[LAK on r2SCAN geometries] amorphous InGaZnO4 (cooled at 3 K/ps), Zn atom (neighbours O at 1.97, 1.97, 2.07 and 2.14 Å; H at 1.70 Å; nearest metal Zn at 2.87 Å; 1.7 Å from the defect) at interstitial H (charge 0; as H on metal; nearest metals Zn at 1.7 Å, Zn at 1.8 Å, Ga at 2.9 Å, Zn at 3.4 Å and Zn at 3.5 Å) (remark: a learned potential made the glass; this form is never the stable one in HSE06): integrated s spin density within the atom's PAW sphere = -0.010 electrons, spin-up minus spin-down p occupancy of the atom's PAW sphere = 0.010 electrons, spin-up minus spin-down d occupation in the atom's PAW sphere = 0.079 electrons
[r2SCAN] amorphous Ga2O3, Ga atom (neighbours O at 1.82, 1.84, 1.88 and 1.88 Å; nearest metal Ga at 3.11 Å; 4.18 Å from the defect) at an O vacancy (charge +1; the missing O was bonded to 3 Ga; nearest metals Ga at 1.7 Å, Ga at 2.5 Å, Ga at 2.6 Å, Ga at 3.6 Å and Ga at 3.6 Å) (remark: a learned potential made the glass; this form is never the stable one in HSE06): integrated s spin density within the atom's PAW sphere = 0.004 electrons, spin-up minus spin-down p occupancy of the atom's PAW sphere = 0.003 electrons, spin-up minus spin-down d occupation in the atom's PAW sphere = 0.001 electrons
[r2SCAN] amorphous Ga-Zn mixed oxide with a molar Ga-to-Zn ratio of 1:1, Ga atom (neighbours O at 1.82, 1.84, 1.85 and 1.89 Å; nearest metal Ga at 3.10 Å; 4.08 Å from the defect) at interstitial H (charge 0; as H on metal; nearest metals Zn at 1.7 Å, Zn at 1.9 Å, Ga at 3.1 Å, Zn at 3.4 Å and Ga at 3.6 Å) (remark: a learned potential made the glass; the structure isn't a minimum in HSE06; this form is never the stable one in HSE06): integrated s spin density within the atom's PAW sphere = -0.001 electrons, spin-up minus spin-down p occupancy of the atom's PAW sphere = 0.000 electrons, spin-up minus spin-down d occupation in the atom's PAW sphere = 0.001 electrons